Q: What does r2SCAN+D3(BJ)-ATM+SOC give for ferroelectric LiNbO3 (+1.2% uniaxial strain along [0001])?
A: The theoretical E_gap is 4.0 eV.
When unstrained LiNbO3 (trigonal, R3c) is measured, the band gap is 4.2 eV (single crystal).

Q: What does DFT-HSE06 give for NaLiAu2F8 (C2/m) (+3.6% biaxial strain in the (001) plane)?
A: The theoretical E_gap is 4.6 eV.

Q: What does DSH give for pseudobrookite-type MgTi2O5?
A: The theoretical E_gap is 5.8 eV.
Measurements on it find a band gap of 3.4 eV (pseudobrookite).

Q: What does HISS give for NiO2F2 (P-1) (-1.2% uniaxial strain along [010])?
A: The theoretical E_gap is 2.6 eV.

Q: What does mTASK give for NaTlFe2Te4 (C2)?
A: The theoretical E_gap is 0.8 eV.

Task: estimate the DFT-HSE06 result for Ta2TiC3 (Immm).
Answer: theoretical E_gap 0.0 eV

Task: estimate the r2SCAN+rVV10 result for Na2ZnSiTe4 (I-4).
Answer: theoretical E_gap 1.8 eV

Task: estimate the AM05 result for delafossite CuAlO2 (R-3m) (+2% uniaxial strain along [0001]).
Answer: theoretical E_gap 1.7 eV

Q: What does HSE06+D3(BJ) give for AlSeH (P1)?
A: The theoretical E_gap is 2.5 eV.

Task: estimate the optB86b-vdW result for BeH2 (I-42d) (-1.2% uniaxial strain along [100]).
Answer: theoretical E_gap 4.6 eV

Task: estimate the DFT-PBEsol result for Fe4HfSi3 (P4/mmm) (-1% biaxial strain in the (001) plane).
Answer: theoretical E_gap 0.0 eV

Task: estimate the DFT-HSE06 result for MoAgNi2 (Pmm2).
Answer: theoretical E_gap 0.0 eV